Calculated properties

transition state of the gas-phase protolysis Al(N(CH3)2)3 + PH3 → Al(N(CH3)2)2(PH2) + HN(CH3)2, singlet path | ωB97X-D3(BJ) | H-N distance (forming bond): 1.41 Å | H-N Mayer bond order (forming bond): 0.28
GaAlAs2 (P-4m2) with a substitutional Zn concentration of 6.8×10²⁰/cm³ (6.25% of Ga lattice sites), ordered alloy, periodic array of neutral dopants, at the undoped r2SCAN lattice, no spin-orbit coupling | TASK on r2SCAN geometries (remark: the same calculation in HSE06 missed its lab check) | calculated change in the band gap on doping (between the host-like band edges): -0.017 eV
Si3H8* → SiH3SiHSiH3* + H* on Br-precovered, Si-terminated tetragonal WSi2(112) (6.4 Br/nm²), 1.24 nm² cell | harmonic transition-state theory on optB88-vdW//rev-vdW-DF2 (remark: the same calculation in rev-vdW-DF2 missed its lab check on clean surfaces' barriers; the layer has a lower arrangement that the search missed; the surface itself rearranges; the layer rearranges into a higher form than its reference, and a lower one may exist) | log10 of the reaction probability per collision from the gas (300 °C, if the layer doesn't block it): -10.0
cubic TaC in Fm-3m, V_C–Br complex | DFT-r2SCAN (remark: not checked against measurements; the small cell strains the interstitial, raising its energy) | log10 of the vacancies per host atom needed to trap half of the Br (100 °C): -74.7 | log10 of the vacancies per host atom needed to trap half of the Br (400 °C): -41.1 | log10 of the vacancies per host atom needed to trap half of the Br (800 °C): -25.5
Ga-Zn-O in the amorphous phase (Ga:Zn at. ratio 5:1), H atom (neighbours Ga at 1.55 Å (which has 4 O), Ga at 2.05 Å (4 O); nearest O at 2.40 and 2.47 Å) at interstitial H (charge -1; as H on metal; nearest metals Ga at 1.6 Å, Ga at 2.1 Å, Ga at 2.5 Å, Ga at 3.0 Å and Ga at 3.7 Å) | HSE06 on r2SCAN geometries (remark: such values missed their lab check, which had only other elements; a learned potential made the glass; usually not the lowest form at this charge; includes a lasting rearrangement of the glass) | quadrupole coupling C_Q of ²H: 0.074 MHz | field-gradient asymmetry η: 0.28
α-cristobalite SiO2(101) with 4.9 single silanols per nm², Si atom (in C5H14OSbSeSi; bonded to 3 C and Se) of the adsorbed product of the step O-Sb(OEt)2* + Se(SiMe3)2 → O-Sb(OEt)(Se(SiMe3))* + SiMe3(OEt) (earlier: Sb(OEt)3 binds at O-H and loses OEt as EtOH), coverage 0.61 per nm² | r2SCAN ΔSCF on r2SCAN+rVV10 geometries (remark: not checked against measurements; the product may have lower forms; less sure, as electrons probably drifted into a level that the hole pulls down) | core-level Si 2p3/2 binding-energy shift (relative to Si bonded to 3 C and Se in gaseous Se(SiMe3)2): 0.02 eV | final-state (screening) part of the Si 2p3/2 shift (relative to Si bonded to 3 C and Se in gaseous Se(SiMe3)2): -0.53 eV
reaction Ti(N(CH3)2)3Cp(g) + 4 SiH2I2(g) → TiSi2(s) + CpH(g) + 2 SiI4(g) + 3 CH3NCH2(g) + 5 H2(g) | r2SCAN+rVV10//rev-vdW-DF2 (remark: this method missed its lab check, putting depositions too far uphill) | electronic reaction energy: 4.64 eV | reaction free energy with each gas at 1 bar (200 °C): 0.52 eV | reaction free energy with each gas at 1 bar (300 °C): -0.21 eV | reaction free energy with each gas at 1 bar (400 °C): -0.95 eV
diffusion of the interstitial F along the (112)[1-10] symmetric tilt grain boundary in θ-CuAl2 | DFT-r2SCAN (remark: not checked against measurements) | segregation energy from the same defect in bulk CuAl2 (negative if bound): -0.37 eV
the reaction Ir(EtCp)(CO)2* → Ir(EtCp)(CO)* + CO* on Ir(111) precovered with 1.9 (EtCp) per nm², 1.61 nm² cell | rev-vdW-DF2 (remark: this method missed its lab check on clean surfaces' barriers; an adsorbate's ring lies on the surface, and has nearly left its metal) | activation barrier from the adsorbed reactant: 0.33 eV
ZnF2(110) slab with one more ZnF2 unit, ligand transfer F* + SiCl4 → Cl* + SiFCl3, which hands Cl to the added Zn atom (originally bonded to 5 F), 1.65 nm² cell | RPBE//r2SCAN+rVV10 (remark: r2SCAN+rVV10 missed its lab check on barriers; a barrierless path may exist; the product has a lower form) | overall barrier (largest rise from any state to a later one, desorption included): 0.42 eV
zinc-blende SiGe in F-43m, Fe on Si's site, an ordered alloy, charge 0, spin 2, about C3v symmetry, nucleus: Ge with 4 Si at 2.39 to 2.40 Å, 6.06 Å from the atom with the most spin, mean of 6 alike | DFT-HSE06 | net spin on the atom (in its Voronoi cell): 0.014 electrons | net s spin on the atom (in its PAW sphere): 0.002 electrons | net p spin on the atom (in its PAW sphere): 0.007 electrons
amorphous In-Ga oxide (In:Ga = 1:2), O atom (bonded to 1 In and 2 Ga; 3.91 Å from the defect) at interstitial H (charge -1; as a hydroxyl; nearest metals Ga at 2.5 Å, Ga at 2.6 Å, In at 2.6 Å, Ga at 2.8 Å and In at 2.8 Å) | DFT-r2SCAN (remark: not checked against measurements; a learned potential made the glass; metals trap two of the electrons, and in HSE06 such forms are almost never as stable as charge +1; includes a lasting rearrangement of the glass; without the cell's charged background, about 0.2 eV higher per unit of positive charge; with the core hole its sign may differ) | initial-state O 1s binding-energy shift (relative to its element's mean in the defect-free film): -0.11 eV | initial-state O 1s binding-energy shift (relative to the same atom without the defect): -0.10 eV
Ga adatom on a free-standing 1H-MoTe2 monolayer containing a single top-layer Te vacancy, at the transition state for passing through | r2SCAN+rVV10 | height above the sheet's mid-plane: -2.36 Å | Bader charge of Ga: 0.37 e | Hirshfeld moment of Ga: 0.07 μB | net spin moment: 1 μB | shortest Ga-Te distance: 2.48 Å | shortest Ga-Mo distance: 2.65 Å
tetragonal Nb4N3 in I4/mmm, oxygen in an interstitial position, another low site, O next to 6 Nb, 2.07 Å from the nearest ideal Nb site | DFT-r2SCAN | shortest O-Nb distance: 2.31 Å
bare Rh(111), ordered monolayer of the alkyne C10H18 (R-C≡CH → RCC* + ½ H2, R = octyl) | BEEF-vdW on rev-vdW-DF2 geometries (remark: this kind of calculation missed its lab check) | packing density with the lowest energy per molecule (out of 4.02, 4.6 and 5.36): 5.36 molecules/nm²
cubic Co in Fm-3m, B step edge (close-packed, triangular microfacet) on the (111) face, unreconstructed, one layer high, from the vicinal (553) surface with terraces 9.2 Å wide | DFT-PBEsol | lowering of the step energy by relaxation (per period): 37 meV | number of missing neighbours per period (within 2.94 Å, beyond the terraces'): 2 | step period: 2.45 Å | step height: 2.00 Å
amorphous InGaZnO4 surface model (OH coverage = 6.9 nm⁻²), band of the Ga-O stretch of OH bonded to Ga and In (one mode per cell) at the reacting site after the step O-SiH2(NHtBu)* + H2O → O-SiH2(OH)* + tBuNH2 (earlier: SiH2(NHtBu)2 binds at O-H and loses NHtBu as tBuNH2), 1.2 nm² cell | DFT-PBEsol (remark: not checked against measurements; one small patch, and a learned potential made the glass; the product may have lower forms) | infrared intensity (per cell, field normal to the surface): 1.7 km/mol
the reaction 2 MoOCl4(g) + 3 H2(g) → Mo(s) + MoO2Cl2(g) + 6 HCl(g) | ωB97M(2) with measured sublimation enthalpies (remark: the same calculation in ωB97M-V missed its lab check) | reaction enthalpy at 298 K: -0.61 eV
the reactant complex of the gas-phase protolysis SiCl2(OH)2 + H2O → SiCl(OH)3 + HCl, singlet | ωB97X-D3(BJ) | Si-Cl distance (bond that the reaction breaks): 2.04 Å | Si-Cl Mayer bond order (bond that the reaction breaks): 1.19 | H-O distance (bond that the reaction breaks): 0.97 Å | H-O Mayer bond order (bond that the reaction breaks): 0.98 | Si-O distance (bond that the reaction forms): 3.43 Å | Si-O Mayer bond order (bond that the reaction forms): 0.02
gas-phase Rh(hfac)(CO)2 + HCl oxidative addition yielding RhH(hfac)Cl(CO)2, hfac: hexafluoroacetylacetonate | PBE0-D3(BJ)//ωB97X-D3(BJ) (remark: the same calculation in ωB97M-V missed its lab check on transition metals' reaction enthalpies) | reaction enthalpy at 298 K: 25.0 kJ/mol
gaseous RuF2(CO)2, name: dicarbonyldifluororuthenium | binary-encounter-Bethe (BEB) theory on G0W0 levels//ωB97X-D3(BJ) (remark: not checked against measurements; a ground state's spin is unsure) | total electron-impact ionization cross section at 100 eV: 13.4 Å² | total electron-impact ionization cross section at 200 eV: 11.8 Å² | total electron-impact ionization cross section at 500 eV: 7.52 Å² | total electron-impact ionization cross section at 1000 eV: 4.72 Å²
the reaction SiHN(CH3)2* → N(CH3)2* + SiH* on Sc/Si-terminated ScSi(010) (axes c < a < b) | harmonic transition-state theory on optB88-vdW//rev-vdW-DF2 (remark: the same calculation in rev-vdW-DF2 missed its lab check on barriers) | log10 of the forward rate constant in s⁻¹ (200 °C): 10.5 | log10 of the forward rate constant in s⁻¹ (300 °C): 11.0 | log10 of the forward rate constant in s⁻¹ (400 °C): 11.4 | log10 of the backward rate constant in s⁻¹ (300 °C, per site at unit coverages): 5.8
COH(a) → CO(a) + H(a) on the Al-terminated (10-11) face of Ni2Al3 | optB88-vdW//rev-vdW-DF2 (remark: the same calculation in rev-vdW-DF2 missed its lab check) | activation barrier from the adsorbed reactant: 1.31 eV
the aqueous cleavage of the Si-Ge bond of SiH2(GeH3)-GeH3 (a cluster model of SiGe) by water, 2 further explicit waters, in pure water, direct path with no adduct | ωB97M-V/C-PCM//B3LYP-D4 (remark: this method missed its lab check; in ωB97M-V/SMD it lies below a neighboring minimum, so is no barrier from that side) | Gibbs energy of the second transition state relative to the separated reactants (2 H transfers, 25 °C): 104.7 kJ/mol